Calculated properties

- near-interfacial V_O in an amorphous Al<sub>2</sub>O<sub>3</sub>/In<sub>3</sub>GaZn<sub>2</sub>O<sub>8</sub> bilayer, both layers amorphous, 2.1 Å into the amorphous Al2O3 from interface 2, total charge 0, reaction: the O vacancy + H2 → 2 H on its cations: r2SCAN (remark: one path at one site in one model; may include a change elsewhere in the stack; not checked against measurements) final-state energy, E<sub>FS</sub>, with the bare neutral site and H<sub>2</sub> in the gas phase as the energy zero -0.49 eV